Computed values

| crystal | symmetry | system | functional | result |
|---|---|---|---|---|
| TaW3 | Fm-3m | - | HSE06 hybrid DFT | computed band gap 0.00 eV |
| Ta2NiIrP2 | Pmn21 | 2 + 2 superlattice | GGA-PBEsol | volume 13.5 Å³ per atom |